Computed values

crystal	system	theory	remark	result
H–Si(100)(2×1) with one Si–H bond per dimer atom	band of the antisymmetric deformation of CH3 bonded to N (8 modes per cell) at the reacting site after the step Si-H* + HfCp(NMe2)3 → Si-Hf(C5H5)(NMe2)2* + HNMe2, cell covering 1.2 square nanometres	rev-vdW-DF2	the product may have lower forms	intensity-weighted ⟨ν̃_harm⟩ 1429 1/cm
a-SiO$_{2}$ (4.1 OH/nm²)	band of the bend of CH bonded to two C and Hf (the 5th highest in wavenumber of 6 such; 2 modes per cell) at the reacting site after the step O-H* + O-Hf(C5H5)(NMe2)2* → (O)2Hf(C5H5)(NMe2)* + HNMe2 (earlier: HfCp(NMe2)3 binds at O-H and loses NMe2 as HNMe2), cell covering 1.5 square nanometres	r2SCAN+rVV10	such values missed their lab check in r2SCAN+rVV10; one small patch, and a learned potential made the glass; the product may have lower forms	intensity-weighted ⟨ν̃_harm⟩ 920 1/cm; ω$_{harm}$ (D in place of H) 737 1/cm